## HfCp2Cl2 adsorbed on TiN(111), with a full layer of O in the places of the next N, and H on one O in three, coverage 1.08 per nm², intact
r2SCAN+rVV10 results
remark: an idealized termination
substrate deformation energy E$_{def}$,sub: 0.03 eV
adsorbate preparation energy: 0.03 eV
interaction energy between the deformed adsorbate and the deformed surface: -1.10 eV
E$_c$^nl contribution to E$_{ads}$: -0.60 eV

## substitutional P on the Rh site 0.8 Å below the Si-terminated (011) surface of MnP-type RhSi, b < a < c setting, P relaxes off-site
rev-vdW-DF2 results
remark: this method missed its lab check on pure metals; metastable, as the impurity lies lower away from the site; reference state: a whole plane shifted sideways, so it may depend on the slab's size
E$_{segr}$ from a like site at 3.3 Å depth to this site (negative if exothermic): -0.99 eV

## InGaZnO$_4$ (P2/m, no. 10), defect pair of substitutional Al on the Ga site and a vacancy on the O sublattice, ordered cation arrangement, at the O site with 1 Ga and 3 In nearest neighbours, mean distance 2.15 Å, net magnetization 1 μB in charge state +1 and 0 μB in charge state 0, metastable structure in charge state 0
HISS results
remark: one charge is never the lowest (negative U); the pair isn't bound at some charges; such barriers missed their lab check, and real ones can be far lower
electron capture barrier E$_b$ (classical, CCD, initial charge state q = +1): 0.05 eV
nonradiative electron capture barrier in the Marcus approximation, charge state +1 before capture: 0.06 eV
classical hole capture barrier at charge 0 from the configuration coordinate diagram: 1.32 eV
Marcus barrier for hole capture in charge state 0: 1.54 eV

## the gas-phase dissociation TaFCl3⁺ → TaCl3⁺ + F
ωB97M-V//ωB97X-D3(BJ) results
remark: not checked against measurements
energy change on dissociation at 0 K: 6.16 eV

## Mn-doped Σ9 (114)[1-10] symmetric tilt grain boundary in bcc Mo, 1 solute atom per 0.84 nm²
RPBE results
remark: only its sign in r2SCAN was checked against measurements
Rice-Wang ΔW$_{sep}$ per solute, most favorable free-surface site on either side of the fracture (< 0 embrittling): -0.02 eV

## gas-phase reaction Ni(MeCp)2 + NH3 → Ni(MeCp)(NH2) + MeCpH
ωB97M-V//PBE0-D3(BJ) results
remark: not checked against measurements
heat of reaction at 298 K (ΔH, negative if exothermic): 121.4 kJ/mol
ΔG (298 K, 1 bar): 107 kJ/mol
ΔG (500 K, 1 bar): 96 kJ/mol
ΔG (700 K, 1 bar): 86 kJ/mol

## Ba$_3$Ti$_2$O$_7$ in the Ruddlesden-Popper structure, stress-free, space group Fmm2, the ideal Ruddlesden-Popper cell's axes a ≤ b
LDA results
remark: this method missed its lab check
unit-cell edge length a: 3.947 Å
unit-cell dimension b: 3.947 Å
c: 20.956 Å
cell volume divided by the number of formula units: 163.25 Å^3

## NiSi2 (Fm-3m), randomly placed Si vacancies, 5.8 per 100 lattice sites, or 9% of the Si sites
r2SCAN on PBEsol geometries results
N(E$_F$): 0.22 states/(eV atom)

## gas-phase reaction RhCl3 → RhCl2 + Cl
a collision-limit estimate on ωB97M(2)//PBE0-D3(BJ) results
remark: not checked against measurements; a ground state's spin is unsure
log10 of the upper-bound first-order rate constant (s⁻¹) in the high-pressure limit at 200 °C: -7.2
log10 of the upper-bound first-order rate constant (s⁻¹) in the high-pressure limit at 300 °C: -3.2
log10 of the upper-bound first-order rate constant (s⁻¹) in the high-pressure limit at 400 °C: -0.3

## N$_2$O adsorbed at the hydroxylated (111) facet of bixbyite-structured In$_2$O$_3$ bearing 3.4 bridging OH groups per nm², adsorbed as the whole molecule, 0.56 per square nanometre
r2SCAN+rVV10 results
remark: not checked against measurements
adsorption energy, defined as E(adsorbate/surface) − E(surface) − E(free adsorbate): -0.42 eV

## bare W(110) surface, reaction AlMe3 → AlMe2* + Me* (AlMe3 = trimethylaluminium) at a full inhibitor layer of acetic acid (bound by AcOH → C2H3O2* + ½ H2; 7.4 per nm²), less one molecule per cell,, cell footprint 1.48 nm²
optB88-vdW//r2SCAN+rVV10 results
remark: not checked against measurements; from a constrained structure, not a true saddle; the inhibitors move aside, over an unknown barrier; the true top may be higher
ΔE$_{TS}$ (vs. separated reactants): 1.38 eV
activation barrier from the adsorbed state: 1.53 eV

## SiFN(CH$_3$)$_2$_ad → SiN(CH$_3$)$_2$_ad + F_ad on TiSi$_2$(021) (C49 phase, Si termination, axes b > c > a)
harmonic transition-state theory on rev-vdW-DF2 results
remark: this method missed its lab check on barriers
log10(k$_f$/s⁻¹) at 200 °C: 5.3
log10(k$_f$/s⁻¹) at 300 °C: 6.8
log10(k$_f$/s⁻¹) at 400 °C: 8.0
log10 k$_b$ (s⁻¹ per site, unit coverages) at 300 °C: 4.4

## H-free a-SiO_xC_y with 9 at.% C (cell composition Si$_{42}$C$_{10}$O$_{64}$), one Ne atom, lowest-energy site in one cell, centered 2.92 Å from the nearest atom of the pristine glass, shortest contact Ne–O 2.92 Å
rev-vdW-DF2 on r2SCAN+rVV10 geometries results
remark: not checked against measurements; the glass is a bond-switching model
incorporation energy E$_{inc}$ (free-gas reference, negative means bound): -0.09 eV

## Ti occupying a Sc site at the coincidence-site-lattice Σ3 (112)[1-10] symmetric tilt boundary in L1_2 Al$_3$Sc, solute at the Sc site with the most free volume, 1 atom per 1.64 nm²
r2SCAN results
remark: not checked against measurements
segregation energy relative to a substitutional site in bulk Al$_3$Sc (negative = favorable segregation): 0.10 eV

## reaction 3 Al(CH3CH(CH2)CH3)3(g) + 4 Ti(CH3)Cl3(g) → Al3Ti(s) + 3 TiCl4(g) + 5/2 CH3CH(CH3)CH3(g) + 13/2 CH3C(CH2)CH3(g) + 4 CH4(g)
ωB97M(2) with measured sublimation enthalpies and rev-vdW-DF2's formation energy of the solid results
remark: the same calculation in ωB97M-V missed its lab check
reaction enthalpy ΔH at T = 298 K: -1.41 eV

## gas-phase ligand-exchange reaction HfF$_4$ + SiH$_2$Cl$_2$ → HfHF$_3$ + SiHCl$_2$F
transition-state theory with Eckart tunneling on PBE0-D3(BJ)//ωB97X-D3(BJ) results
remark: not checked against measurements
common logarithm of the high-pressure limiting rate coefficient in cm³ molecule⁻¹ s⁻¹ at 100 °C: -24.6
common logarithm of the high-pressure limiting rate coefficient in cm³ molecule⁻¹ s⁻¹ at 200 °C: -22.5
common logarithm of the high-pressure limiting rate coefficient in cm³ molecule⁻¹ s⁻¹ at 300 °C: -21.2
common logarithm of the high-pressure limiting rate coefficient in cm³ molecule⁻¹ s⁻¹ at 400 °C: -20.2